DFT results

compound & space group & system & method & remark & isotropic component of the germanium-73 hyperfine tensor [MHz] & ⁷³Ge anisotropic hf coupling A_aniso (A∥ = A_iso + 2A_aniso) [MHz] \\
\hline
2H-aluminium nitride & - & Ge-for-Al substitution adjacent to a N self-interstitial, charge -1, spin 1/2, about Cs symmetry, nucleus: Ge with 4 N at 1.79 to 2.03 Å, part of the defect and with the most spin & r2SCAN on HSE06 geometries & this charge is never the stable one; the isotropic part lacks core polarization & -393 & -13.9 \\
diamond-cubic Ge & Fd-3m & Cu on Ge's site, at the measured lattice, charge -2, spin 1/2, about Cs symmetry, nucleus: Ge with 1 Cu at 2.30 Å and 3 Ge at 2.43 to 2.47 Å, 3.73 Å from the atom with the most spin, mean of 2 alike & r2SCAN on HSE06 geometries & probably depends on the cell's size; sensitive to the k-mesh; the isotropic part lacks core polarization & -18.0 & -2.01 \\
rutile germanium(IV) oxide & - & As-for-Ge substitution, charge 0, spin 1/2, about D2h symmetry, nucleus: Ge with 6 O at 1.88 to 1.91 Å, 3.45 Å from the atom with the most spin, mean of 4 alike & PBEsol on HSE06 geometries & this charge is never the stable one; the isotropic part lacks core polarization & -24.4 & -0.21 \\
zinc-blende Si₀.₅Ge₀.₅ & F4̄3m & Co interstitial, an ordered alloy, charge 0, spin 3/2, about Td symmetry, nucleus: Ge with 4 Si at 2.40 Å, 4.81 Å from the atom with the most spin, mean of 4 alike & DD-PBE0 on HSE06 geometries & the isotropic part lacks core polarization & -3.04 & -0.05 \\
corundum (aluminum(III) oxide) & - & F-for-O substitution adjacent to a Ge-for-Al substitution, charge -1, spin 1/2, about C1 symmetry, nucleus: Ge with 2 O at 1.94 to 1.95 Å, part of the defect and with the most spin & r2SCAN on HSE06 geometries & this charge is never the stable one; the isotropic part lacks core polarization & -4.97 & -46.0 \\